We ran r2SCAN+rVV10 on Ag single atom + V_S(top) + V_S(bottom), nearest pair, in free-standing 1T-PtS2 monolayer (at the transition state for passing through) and found that its distance from the sheet's mid-plane is 1.45 Å, its Bader charge of Ag is 0.28 e, its Hirshfeld moment of Ag is 0.00 μB, its net spin moment is 1 μB, its shortest Ag-Pt distance is 2.63 Å and its deformation energy of the sheet is 2.28 eV.

When the protonolysis reaction TaBr5(g) + N2H4(g) → Ta(NH2NH)Br4(g) + HBr(g) is calculated with ωB97X-D3(BJ), the reaction entropy at 298 K and 1 bar is -20.0 J/(mol K) and the zero-point contribution to the reaction enthalpy is -9.4 kJ/mol.

We ran transition-state theory on r2SCAN+rVV10 (no better than guessing on published processes) on the initial uptake of bis(ethylcyclopentadienyl)ruthenium after the inhibitor chlorotrimethylsilane (100 Pa; a layer with a one-molecule gap in each cell wherever it stays) on pristine TiN(100) compared to amorphous Si3N4 bearing NH2 (4.3 nm⁻²) and NH (4.3 nm⁻²) (precursor at 10 Pa) (remark: this method missed its lab check on sticking probabilities; first steps on ideal surfaces, not a film's selectivity; one patch of a glass that a learned potential made; the limits are for a further step that takes 1 s or no time; the slab has a lower form; this approach missed its lab check on selectivity) and found that its lower limit of log10 of the uptake rate on TiN(100) over that on Si3N4 (250 °C) is 13.5, its lower limit of log10 of the uptake rate on TiN(100) over that on Si3N4 (350 °C) is 11.4, its upper limit of log10 of the uptake rate on TiN(100) over that on Si3N4 (250 °C) is 17.7 and its upper limit of log10 of the uptake rate on TiN(100) over that on Si3N4 (350 °C) is 15.0.

We ran ωB97M-V//ωB97X-D3(BJ) on the gas-phase dissociation IrCp(C4H6) → Ir(C4H6) + Cp (ligand: butadiene) (remark: not checked against measurements) and found that its bond dissociation energy at 0 K is 5.55 eV.

We ran HISS on copper replacing indium (CuIn) in bixbyite indium oxide (Ia-3) (on the In site with 6 O neighbours at a mean 2.18 Å, net spin 3 μB at charge +1 and 2 μB at charge 0) (remark: the spin is unsure; the carrier changes its orbital on the way; the host also self-traps holes; such barriers missed their lab check, and real ones can be far lower) and found that its Marcus capture barrier (hole capture at charge 0) is 0.02 eV.

We ran harmonic transition-state theory on rev-vdW-DF2 on the reaction CH3OH* → CH3* + OH* on Mo(110) precovered with 10.7 F per nm² (1.12 nm² cell) (remark: this method missed its lab check on clean surfaces' barriers; the layer has a lower arrangement that the search missed; counts from the reactant's rearranged layer; the top may be too high, as its layer is in a higher form than the reactant's; any barrier to entering the layer is left out) and found that its log10 of the reaction probability per collision from the gas (300 °C, if the layer doesn't block it) is -4.2.

We ran LAK on r2SCAN geometries on an O atom (bonded to 2 In and 2 Zn; 3.00 Å from the defect) at interstitial H (charge -1; as H on metal; nearest metals Zn at 1.6 Å, Zn at 2.6 Å, Ga at 2.7 Å, Zn at 3.1 Å and In at 3.1 Å) in low-density amorphous InGaZnO4 (5.24 g/cm³) (remark: such values missed their lab check; a learned potential made the glass; usually not the lowest form at this charge) and found that its quadrupole coupling C_Q of ¹⁷O is -2.07 MHz.

We ran DFT-r2SCAN on Ca-doped polar orthorhombic HfO2 (Pca2₁) with Ca on 3.12% of cation sites and charge-compensating vacancies on 1.56% of O sites (stress-free, one quasi-random Hf31CaO63 cell, uniform polarization reversal with the polar and spacer layers swapping roles) (remark: not checked against measurements) and found that its energy of the reversed state relative to the start, with the dopants left in place is 16.9 meV per formula unit and its spontaneous polarization (half the charge switched along c) is 48.3 μC/cm².

We ran CCSD(T)//ωB97X-D3(BJ) on the gas-phase oxidative addition of H2 to IrH(CO)3 to form IrH3(CO)3 (remark: the same calculation in ωB97M-V missed its lab check on transition metals' reaction enthalpies) and found that its reaction enthalpy at 298 K is -86.8 kJ/mol.

When V_O defect in amorphous Ga-Zn oxide, Ga/Zn = 5/1 (174-atom sample no. 3) is calculated with DFT-r2SCAN (remark: a learned potential made the glass; not checked against measurements), the mean energy over all O sites, relative to the most stable form found (charge +2, each only locally relaxed) is 2.27 eV and the standard deviation of the energy over all O sites (charge +2, each only locally relaxed) is 0.88 eV.

We ran rev-vdW-DF2//r2SCAN+rVV10 on the reaction La* + Cl* + HI(g) → LaI* + HCl(g) at a top La atom (originally bonded to 8 Cl) on LaCl3 (10-10) surface (1.96 nm² cell) (remark: not checked against measurements) and found that its reaction energy of the ligand's uptake is -0.02 eV.

When gaseous AsH2(SiH3) (name: (silyl)arsine) is calculated with ωB97M-V//ωB97X-D3(BJ), the As 4p share of the orbital emptied by vertical ionization is 68 %, the Si 3p share of the orbital emptied by vertical ionization is 12 %, the As 4s share of the orbital emptied by vertical ionization is 10 %, the H 1s share of the orbital emptied by vertical ionization is 8 % and the root-mean-square radius of the orbital emptied by vertical ionization is 1.8 Å.

We ran r2SCAN+rVV10 on one He atom on free-standing pristine monolayer 1T-PtSe2 (at the transition state for passing through) (remark: bonds of the sheet break open) and found that its net spin moment is 0.00 μB.

We ran CCSD(T)//ωB97X-D3(BJ) on the gas-phase dissociative electron attachment e⁻ + GeH2F2 → GeHF2⁻ + H (remark: not checked against measurements) and found that its thermochemical threshold energy at 0 K is 0.99 eV.

We ran DFT-r2SCAN on an O atom (bonded to 1 In, 1 Ga and 1 Zn; 2.81 Å from the defect) at an O vacancy holding one H (charge -1; as H on metal; the missing O was bonded to 1 In, 2 Ga and 1 Zn; nearest metals Zn at 1.8 Å, In at 2.2 Å, Ga at 2.4 Å, Ga at 3.1 Å and Zn at 3.4 Å) in amorphous oxide with a metal composition of In:Ga:Zn = 1:2:1 (remark: not checked against measurements; a learned potential made the glass; it may ionize in a larger cell; metals trap two of the electrons, and in HSE06 such forms are almost never as stable as charge +1; without the cell's charged background, about 0.2 eV higher per unit of positive charge; with the core hole its sign may differ) and found that its initial-state O 1s binding-energy shift (relative to its element's mean in the defect-free film) is -0.05 eV and its initial-state O 1s binding-energy shift (relative to the same atom without the defect) is 0.25 eV.

When substitutional F on the O site in amorphous In-Zn-O (In:Zn = 1:2) (at an O site originally bonded to Zn at 2.02 Å, Zn at 2.04 Å, In at 2.09 Å, In at 2.16 Å, Fermi level at the conduction band minimum, against ½F2 and ½O2) is calculated with DD-PBE0 (remark: a learned potential made the glass; not checked against measurements; one site in one model), the formation energy (charge +1) is -1.19 eV.

We ran DFT-HSE06 on Ga on Si's site in α-quartz SiO2 (P3221) (in its lowest form at each charge) (remark: the supercell may bias an open shell's anisotropy; not checked against measurements) and found that its lowest principal value of the elastic dipole (positive if it expands the crystal) (charge +1, Fermi level at the valence band top) is -1.9 eV, its middle principal value of the elastic dipole (positive if it expands the crystal) (charge +1, Fermi level at the valence band top) is 2.1 eV and its highest principal value of the elastic dipole (positive if it expands the crystal) (charge +1, Fermi level at the valence band top) is 4.1 eV.

When the Se–Y pair (neutral atoms, isolated) (lowest electronic state found, relative to the separate atoms) is calculated with scalar-relativistic MP2 (remark: not checked against measurements), the interaction energy (1.8 Å apart) is 2.350 eV, the interaction energy (2 Å apart) is -2.505 eV and the interaction energy (2.2 Å apart) is -4.463 eV.

We ran DFT-r2SCAN on a Ga atom (bonded to 4 O; to 5 O without the defect; 2.91 Å from the defect) at interstitial H (charge -1; as H on metal; nearest metals Ga at 1.5 Å, Ga at 2.9 Å, Ga at 2.9 Å, Ga at 3.0 Å and Ga at 3.0 Å) in Ga2O3 with an amorphous structure (remark: not checked against measurements; a learned potential made the glass; usually not the lowest form at this charge; includes a lasting rearrangement of the glass; without the cell's charged background, about 0.2 eV higher per unit of positive charge; with the core hole its sign may differ) and found that its initial-state Ga 1s binding-energy shift (relative to its element's mean in the defect-free film) is 0.20 eV and its initial-state Ga 1s binding-energy shift (relative to the same atom without the defect) is 0.31 eV.

We ran r2SCAN+rVV10 on one Xe atom in OSG (SiCOH) with two methyl groups per three Si atoms (modeled as Si27C18O45H54) (at one cell's lowest site, centred 2.93 Å from the nearest atom of the undisturbed glass, closest contact Xe to H 3.07 Å, at rest) (remark: the glass is a bond-switching model) and found that its harmonic wavenumber of the guest with the glass held still (highest mode) is 50 cm-1, its harmonic wavenumber of the guest with the glass held still (2nd highest mode) is 40 cm-1 and its harmonic wavenumber of the guest with the glass held still (3rd highest mode) is 30 cm-1.

When the reaction H* + H* → H2(g) (recombinative desorption) at the two atoms of one dimer (Ge-H and Ge-H) on otherwise adsorbate-free Ge0.875Sn0.125(001) 2×1 surface, epitaxially strained to Ge (−1.9%) (2.56 nm² cell) is calculated with RPBE//r2SCAN+rVV10 (remark: r2SCAN+rVV10 missed its lab check on barriers; a higher saddle may lie on the way; one random arrangement of the alloy; other bonds change too; the surface rearranged as it relaxed), the activation barrier is 1.71 eV and the reverse barrier (from the adsorbed products) is 1.03 eV.

We ran r2SCAN+rVV10//rev-vdW-DF2 on the reaction EtCpH* → (EtCp)* + H* on Al-terminated RuAl(100) (EtCpH: 1-ethylcyclopentadiene) (remark: the same calculation in rev-vdW-DF2 missed its lab check) and found that its activation barrier from the adsorbed reactant is 0.68 eV and its energy of the transition state relative to the gas-phase reactant is -0.69 eV.

We ran ωB97X-D3(BJ) on gaseous RuH2(PhEt) (PhEt: ethylbenzene) and found that its dipole moment is 3.17 D.

We ran r2SCAN+rVV10 on hexafluorobutadiene adsorbed on β-Si3N4(0001) with 6.0 NH2 and 6.0 NH per nm² (coverage 0.67 per nm², intact) and found that its deformation energy of the surface is 0.01 eV, its deformation energy of the adsorbate is 0.02 eV, its interaction energy of the deformed adsorbate and surface is -0.47 eV and its nonlocal dispersion term of the adsorption energy is -0.29 eV.

We ran scalar-relativistic r2SCAN on the Fe–Bi pair (neutral atoms, isolated) (lowest electronic state found, spin-unrestricted) and found that its expectation value of S² (0.8 Å apart) is 3.76, its expectation value of S² (0.9 Å apart) is 3.76, its expectation value of S² (1 Å apart) is 0.76, its expectation value of S² (1.1 Å apart) is 3.76, its expectation value of S² (1.2 Å apart) is 3.76 and its expectation value of S² (1.3 Å apart) is 0.93.

When the gas-phase dissociative electron attachment e⁻ + Al(C5Me5)Me2 → AlMe2⁻ + C5Me5 is calculated with B2GP-PLYP-D3(BJ)//ωB97X-D3(BJ) (remark: not checked against measurements), the thermochemical threshold energy at 0 K is 2.48 eV.

We ran RPBE//rev-vdW-DF2 on the reaction AlHF* → AlF* + H* on Al/Ir-terminated IrAl(110) (remark: a bond is so stretched that an adsorbate may be little more than its pieces) and found that its activation barrier from the adsorbed reactant is 0.13 eV.

When Al(N(CH3)2)Br2 adsorbed on Al-terminated γ-TiAl(110) is calculated with optB88-vdW//rev-vdW-DF2 (remark: the same calculation in rev-vdW-DF2 missed its lab check on binding energies), the harmonic free energy of adsorption at 10 Pa (200 °C) is -1.08 eV, the harmonic free energy of adsorption at 10 Pa (300 °C) is -0.79 eV and the harmonic free energy of adsorption at 10 Pa (400 °C) is -0.50 eV.

We ran DFT-HSE06 on a-InGaZnO (In:Ga:Zn = 2:2:1) with one O atom replaced by N (at an O site originally bonded to In at 2.04 Å, In at 2.06 Å, In at 2.07 Å) (remark: a learned potential made the glass; not checked against measurements, and a related check on crystals missed; the RPA puts such levels lower in energy; one site in one model) and found that its transition level below conduction band (+1/-1) is 1.08 eV.

We ran r2SCAN+rVV10 on the band of the Ge-Si stretch of SiH bonded to two Cl and Ge (mixed with the skeletal bend at SiH bonded to two Cl and Ge; one mode per cell) at the reacting site after the step SiH2Cl2(g) → SiHCl2* + H* (at neighbouring atoms of two dimers in one row (bare Ge and bare Ge)) on bare Si(001)-2×1 (2.4 nm² cell) (remark: not checked against measurements; this method's intensities are noisy on Si and Ge, and weak ones by twofold or more; the product may have lower forms) and found that its infrared intensity (per cell, field normal to the surface) is 0.5 km/mol.

We ran r2SCAN+rVV10 on N2O on the fluorinated (001) surface of monoclinic HfO2 carrying 7.6 bridging F atoms per nm² (coverage 0.95 per nm², intact) (remark: not checked against measurements; one of several forms of this termination; the surface is metastable, as it has a lower form) and found that its adsorption energy (negative if bound) is -0.59 eV.

We ran DFT-r2SCAN on an O atom (bonded to 2 In and 1 Ga at 1.86 to 2.18 Å) in amorphous oxide with a metal composition of In:Ga:Zn = 2:1:1 (defect-free, quenched sample 3) (remark: such values missed their lab check; a learned potential made the glass) and found that its quadrupole coupling C_Q of ¹⁷O is -4.64 MHz and its field-gradient asymmetry η is 0.78.